DFT results

| Compound | Symmetry | System | Theory | Remark | Density of states within about 0.4 eV of the Fermi level [states/eV per atom] |
|---|---|---|---|---|---|
| Co2NiSi6 | P-3m1 | In substituting for Si (next to 1 Co and 3 Ni), 4.17% In | DFT (LDA) | - | 0.263 |
| HfZrTiN3 | P3m1 | O_{N} (next to 3 Hf and 3 Zr), 1 out of 12 | rSCAN | - | 0.354 |
| WTi4C5 | R-3m | Nb substituting for Ti (site 2 of 2), 8.33% Nb | DFT-r2SCAN | - | 0.244 |
| Pt4SSe3Te4 | P3m1 | As_{Te} (site 2 of 4), 25% As doping | DFT-r2SCAN | - | 0.322 |
| MgAlB4 | Immm | Ga_{Al}, 1 out of 4 | DFT (LDA) | - | 0.153 |
| In3NAsSb | P3m1 | Se substituting for As, 1 in 4 | DFT-PBE | doubtful | 0.209 |
| VS2 | - | neutral Vac_{S} in a sheet, 36 atoms per supercell | DFT-PBEsol | - | 0.544 |
| Pb3Sn | C2/m | - | PW91 | - | 0.517 |
| Ni2AuSn | P4/mmm | Cd_{Sn}, 1 out of 8 | DFT-r2SCAN | - | 0.547 |
| Hf5C2N3 | C2/m | W_{Hf} (site 3 of 3), 6.67% W doping | DFT-PBE | - | 0.237 |
| W3Mo2 | Fmmm | Nb substituting for W (next to 2 Mo and 6 W), 4.76% Nb | DFT (LDA) | - | 0.550 |
| GaB6As | C2 | - | DFT-r2SCAN | - | 0.122 |